DFT results

V_O with added N near the a-HfO2/a-In3GaZn2O8 interface (0.5 Å into the a-In3GaZn2O8 from interface 2) was studied in HSE06 (remark: one site in one model; the glass itself may hold the carrier; includes a wider rearrangement of the stack; this method missed its lab check), where its transition level above valence band of amorphous In3GaZn2O8 (+4/+1) equals 1.39 eV. an O vacancy with 2 N in place of 2 O beside it near the interface of amorphous Al2O3 on amorphous In3GaZn2O8 (0.4 Å into the a-In3GaZn2O8 from interface 1) was studied in TASK (remark: one site in one model; the glass itself may hold the carrier; involves a charge at which two N have bonded as N2 or its anion; includes a wider rearrangement of the stack; an unsure charge correction; the same calculation in HSE06 missed its lab check), where its transition level above valence band of amorphous In3GaZn2O8 (+6/+5) equals 0.37 eV and its transition level above valence band of amorphous In3GaZn2O8 (+5/+1) equals 0.73 eV.